Computed values

Calculations on CaAgSn in P6̄m2 with r2SCAN yield a nearest-neighbour bond length d(Ag–Sn) of 2.78 Å, a nearest-neighbour bond length d(Ca–Ag) of 3.19 Å and a nearest-neighbour bond length d(Ca–Sn) of 3.20 Å.
Calculations on YIrCuGe₂ in I4̄m2 with r2SCAN yield a L* value of 71, a CIE 1976 a* coordinate of 0.00, a CIE b* of 0.00 and a chroma (C*_ab) of 1.
Calculations on C14H24Ag2F4O4S4 in P-1 with r²SCAN+rVV10 yield an electron effective mass parallel to the layers of 7.0 m₀, an electron effective mass for density of states calculations of 7.3 m₀, an effective density of states for electrons at room temperature of 4.9e+20 cm⁻³, an energy separation to the next conduction band of 0.29 eV, an effective hole mass of 4.2 m₀ and an in-plane hole mass of 6.0 m₀.
With r²SCAN+U, we obtain for trirutile LiV₂F₆ a 3d-projected local density of states at the Fermi level per eV per vanadium atom of 1.01 and a 2p-projected local density of states at the Fermi level per eV per fluorine atom of 0.039.
With r²SCAN+rVV10 shifted to the HSE06 gap, we obtain for C₃H₅N₂NaO₄S in P2₁/c a refractive index n_b at 589 nm of 1.60, a refractive index at 589 nm normal to the ab plane of 1.65 and a refractive index n along [100] at λ = 589 nm of 1.73.
With r2SCAN, we obtain for YCuSnS3 in P21/m a bulk modulus of 44 GPa.
Calculations on TbAuGe in P6₃mc with r2SCAN yield a volume per atom of 21 Å^3/atom.
Calculations on Ba2Eu2Sb2O in I4/mmm with HSE06 yield a theoretical E_g of 0.3 eV.